DFT results

Si3Ge:C (P-4m2, [C] = 7.5×10²⁰ cm⁻³, 6.25% of Ge sites), ordered alloy, periodically repeated neutral dopants, lattice constants fixed at the undoped r2SCAN values, no SOC / TASK on r2SCAN geometries (remark: not checked against measurements) / energy of the conduction valley at 0.33 of the way from Γ to Z relative to the band edge (undoped host): 0.254 eV / change on doping in the energy of the conduction valley at 0.33 of the way from Γ to Z relative to the band edge: -0.045 eV
heavily bismuth-doped Si3Ge (P-4m2) with 4.17% silicon-site substitution (1.5×10²¹ cm⁻³), ordered alloy, periodic array of neutral dopants, site beside 2 Si and 2 Ge, at the undoped r2SCAN lattice, site symmetry mm2, no spin-orbit coupling / r2SCAN (remark: not checked against measurements; another form is close in energy, and other methods may prefer it) / energy of the conduction valley at 0.33 of the way from Γ to Z relative to the band edge (undoped host): 0.189 eV / change on doping in the energy of the conduction valley at 0.33 of the way from Γ to Z relative to the band edge: -0.091 eV